Sc5CP2 [Pbam], (110) surface, ending in P over 2 Sc / r²SCAN / E_vac − E_F: 3.17 eV
Y3Ag2Al7(0001) slab [R-3m], outermost layer YAg2, subsurface 3 Al / r²SCAN / E_vac − E_F: 4.11 eV
RhSn [P213], (110) surface, ending in Sn over RhSn / r²SCAN / E_vac − E_F: 4.65 eV
MnPt7(110) slab [Fm-3m], outermost layer 4 Pt, subsurface MnPt3 / r²SCAN / E_vac − E_F: 5.13 eV
ScRh3B(100) slab [Pm-3m], outermost layer ScRh, subsurface Rh2B / r²SCAN / E_vac − E_F: 4.28 eV
Tm2NiSn6(001) slab [Cmmm], outermost layer Tm2Sn2, subsurface NiSn4 / r²SCAN / E_vac − E_F: 3.74 eV
AgZnAl2(0001) slab [R-3m], outermost layer Al, subsurface Zn / r²SCAN / E_vac − E_F: 4.13 eV
SmAu3Al7(10-11) slab [R-3c], outermost layer AuAl, subsurface Sm / r²SCAN / E_vac − E_F: 3.89 eV
CaCu [P21/m], (001) surface, ending in Ca over Cu / r²SCAN / E_vac − E_F: 2.51 eV
La2Rh5B4(010) slab [Fmmm], outermost layer 2 B, subsurface 4 Rh / r²SCAN / E_vac − E_F: 5.26 eV
Mg4Pt3Au [P4/mmm], (100) surface, ending in 2 Pt (out of Pt3Au) over 3 Mg (out of 4 Mg) and Pt3Au / r²SCAN / E_vac − E_F: 4.26 eV
CaLaPtCu(100) slab [Amm2], outermost layer CaPt, subsurface LaCu / r²SCAN / E_vac − E_F: 2.97 eV
Ag6MnF12 [R-3], (11-20) surface, ending in AgF over AgF and F / r²SCAN / E_vac − E_F: 6.34 eV
Ni3C [R-3c], (01-12) surface, ending in Ni over Ni and C / r²SCAN / E_vac − E_F: 4.52 eV
Cr2TiS4(001) slab [C2/m], outermost layer S, subsurface Ti / r²SCAN / E_vac − E_F: 4.87 eV
Ag2NiCr3Se8(10-11) slab [R-3m], outermost layer half a plane of Se, subsurface Ag / r²SCAN / E_vac − E_F: 5.55 eV
TiMoCu(100) slab [P4/nmm], outermost layer TiMoCu, subsurface TiMoCu / r²SCAN / E_vac − E_F: 3.73 eV
β1-Cu3Al [Fm-3m], (110) surface, ending in Cu3Al over Cu3Al / r²SCAN / E_vac − E_F: 4.82 eV
V2Al5Ge5 [Cmcm], (001) surface, ending in AlGe over V2AlGe / r²SCAN / E_vac − E_F: 4.20 eV
BaRh2GaGe [I4mm], (103) surface, ending in Rh over Ge / r²SCAN / E_vac − E_F: 3.53 eV
Ti8S3(001) slab [C2/m], outermost layer S (out of Ti2S), subsurface Ti / r²SCAN / E_vac − E_F: 4.01 eV
Cu3SbSe4 [I-42m], (110) surface, ending in CuSbSe2 over Se / r²SCAN / E_vac − E_F: 5.27 eV
NdNiC2(100) slab [Amm2], outermost layer half a plane of Nd, subsurface NiC2 / r²SCAN / E_vac − E_F: 2.59 eV
Ti6Ru7Al16 [Fm-3m], (110) surface, ending in Ti2Ru3Al8 over 2 Al / r²SCAN / E_vac − E_F: 4.48 eV